indium gallium zinc oxide (InGaZnO4) in P2/m, No. 10, vacancy–Zn complex (V(Ga)–Zn(Ga)), ordered alloy by PBE0 (remark: Zn_Ga–v_Ga(-4) may not be converged) => charge-state transition level (3-/4-) referenced to the VBM 2.77 eV
BLa3N2O3 in Pnma, No. 62, Be substituting for B by DD-RSH-CAM => charge-state transition level (0/-) referenced to the VBM 1.13 eV, charge-state transition level (0/-) under the CBM 1.56 eV
hexagonal lanthanum sesquioxide, Ge–Ge complex (Ge(La)–Ge(La)) by DFT-HSE06 (remark: the host may rearrange around Ge_La–Ge_La(+3)) => charge-state transition level (3+/2+) referenced to the VBM 0.65 eV, charge-state transition level (3+/2+) under the CBM 4.65 eV
low quartz (silicon(IV) oxide), Mg–As complex (Mg(Si)–As(Si)) by DFT-r2SCAN (remark: As_Si–Mg_Si(-3) has rearranged away from the named sites; the host may rearrange around As_Si–Mg_Si(-3); As_Si–Mg_Si(-3) may not be converged) => charge-state transition level (-/3-) referenced to the VBM 5.51 eV